Calculated properties

* film of PtAl(111) (P213) on CaMg2Sb2(0001) (P-3m1): r2SCAN+rVV10 with HSE06 band edges (remark: this method failed a lab check: a barrier's change between two metals on one substrate) electron barrier 0.55 eV, hole barrier 0.63 eV
* tetragonal Ba4BiOSb (space group I4mm), free carriers (electrons): r2SCAN+SOC (remark: The undoped crystal's own electrons and holes change the coefficient by 10 μV/K or more up to 10¹⁸ per cm³ at 900 K, and the second set's often at heavier doping and lower temperature too. Those values hang on the gap, and on giving electrons and holes the same relaxation time. r2SCAN usually makes a gap too narrow. HSE06 gives these bands a gap of 0.70 eV) highest power factor over relaxation time (600 K) 16 ×10¹⁰ W/(m K² s), highest power factor over relaxation time (900 K) 29 ×10¹⁰ W/(m K² s)